First-principles data

At the r²SCAN+rVV10 level, triclinic Tl$_2$HCl$_3$ (P-1) shows a nearest neighbours (H–Cl) of 1.40 Å and a nearest neighbours (Tl–Cl) of 3.00 Å.
At the HSE06 hybrid DFT level, orthorhombic BaSrCa$_2$S$_4$ (Imma) shows a calculated band gap of 3.1 eV.
According to r2SCAN meta-GGA, tetragonal V$_5$Cr$_4$Zn (P4/mmm) has a resistivity times mean free path along worst axis of 52.9 ×10⁻¹⁶ Ω m².
According to r2SCAN meta-GGA, BaCaGa2Si2 (P63/mmc) has a field gradient Vzz (Ba) of -3.14 ×10²¹ V/m², a field gradient's asymmetry (Ba) of 0.00, a quadrupole coupling size (Ba) of 17.9 MHz, a highest NQR line (Ba) of 8.96 MHz, a field gradient Vzz (Ca) of 1.07 ×10²¹ V/m² and a field gradient's asymmetry (Ca) of 0.00.